Al$_{4}$Ta$_{2}$Zr(101) surface [I4/mmm, #139] (4.2 Å film) was studied in r2SCAN+SOC, where its vacuum work function equals 4.54 eV.
SnCu$_{2}$Au$_{2}$Sb(100) surface [I4mm, #107] (8.3 Å film) was studied in r2SCAN+D3(BJ)-ATM+SOC, where its vacuum work function equals 4.57 eV.